α-cristobalite SiO2(101) with 4.9 single silanols per nm², O atom (in CH3O3S; bonded to S; accepting 2 H bonds from O) of the adsorbed product of the step OH* + MeSO3H → O3SMe* + H2O, coverage 0.61 per nm² by PBEsol ΔSCF on r2SCAN+rVV10 geometries (remark: its lab check passed, but had no case like this; the product may have lower forms) → O 1s XPS binding energy referred to the vacuum level of the surface before adsorption and calibrated to a single measured peak 538.42 eV, O 1s BE shift from the substrate signal 0.48 eV